DFT results

compound  system  theory  result
W occupying a single Si vacancy 0.6 Å below the δ-Ni2Si(100) surface with Ni termination  lattice parameters b < a < c  rev-vdW-DF2  height of W above the clean surface's top atoms -1.14 Å; displacement of W from the lattice site 0.53 Å; distance from W to the nearest Ni 2.39 Å; distance from W to the nearest Si 2.90 Å; Bader charge of W 0.70 e; largest displacement of a host atom 0.20 Å
W-substituted tetragonal MoSi2(110) (one Mo site, 2.3 Å below the Mo/Si-terminated surface)  -  rev-vdW-DF2  height of W above the clean surface's top atoms -2.30 Å; displacement of W from the lattice site 0.01 Å; distance from W to the nearest Si 2.60 Å; distance from W to the nearest Mo 3.17 Å; Bader charge of W 0.07 e; largest displacement of a host atom 0.02 Å
substitutional W at a top-layer Si site of the Si-terminated Mo3Si(110) surface  -  rev-vdW-DF2  height of W above the clean surface's top atoms 0.14 Å; displacement of W from the lattice site 0.20 Å; distance from W to the nearest Mo 2.54 Å; Bader charge of W -0.19 e; largest displacement of a host atom 0.10 Å